Simulation summary

According to PBE+D3(BJ), rhombohedral zinc thiogallate (R3̄m, no. 166) has a total energy with respect to the I4̄ structure of 79.91 meV/atom.
At the WC level, tetragonal lithium zinc tin sulfide Li₂ZnSnS₄ (I4̄2m, no. 121) (remark: doubtful: it includes the strain energy of another functional's geometry) shows a total energy with respect to the I4̄ structure of 9.71 meV/atom.